Calculations on Sn substituting for Ta in GdTaO4 in P2/c (1 in 4) with vdW-DF2 (remark: doubtful: it includes the strain energy of another functional's geometry) yield a substitutional energy of 7.4 eV.
Calculations on Sn substituting for Al in Ti2AlC MAX phase in P63/mmc (12.5% Sn) with r²SCAN yield a density of states within about 0.4 eV of the Fermi energy of 0.359 states/eV per atom.
Calculations on the Co₃Pt₄W₂ (110) surface in C2/m, No. 12 (10.3-Å-thick slab) with PBEsol yield a magnetic moment of 0.3 μB/atom.
With HSEsol, we obtain for the GaSe₂Y₃ (010) surface in Immm, No. 71 (14.4-Å-thick slab) an electron work function of 3.5 eV.
Calculations on a Ge-on-Al substitution (GeAl) (next to 3 Mg and 6 Y) in AlMgY in P31m, No. 157 (1 in every 9 substituted) with revTPSS yield a density of states within about 0.4 eV of the Fermi energy of 0.445 states/eV per atom.
Calculations on the (110) surface of TiTaPtAl3 in Amm2 (8.2 Å film) with HISS yield a computed band-gap energy of 0.0 eV.
With r²SCAN, we obtain for AuHg₃Pt₄Zr in Fmm2, No. 42 an atomic volume of 18 Å³/atom.
With LDA, we obtain for a neutral Si vacancy (5-fold site) in MgNiSi3 in I4mm (25-atom cell) a density of states within about 0.4 eV of the Fermi energy of 0.380 states/eV per atom.
With HSE06, we obtain for a neutral Ag vacancy (site 3 of 3) in Pt7Ag5 in C2/m (36-atom cell, Ag-rich) (remark: doubtful: it includes the strain energy of another functional's geometry) an E_f of 1.0 eV.
Calculations on a (101) surface slab of Ir₃Si (about 11 Å thick, with rhodium in place of the outermost iridium) with r²SCAN yield an electron work function of 4.9 eV.
Calculations on a neutral Pt vacancy (site 2 of 7) in Co3Pt13 in Amm2 (32-atom cell) with r²SCAN yield a density of states within about 0.4 eV of the Fermi energy of 0.992 states/eV per atom, a spin polarization P close to the Fermi level of -28.98 %, a total spin moment per cell of 21.53 μB and a maximum spin magnetic moment on a single atom of 2.368 μB.
Calculations on a Pd-on-Pt substitution (PdPt) in PtSrZn in Pnma, No. 62 (1 in every 8 substituted) with r²SCAN yield a density of states within about 0.4 eV of the Fermi energy of 0.321 states/eV per atom.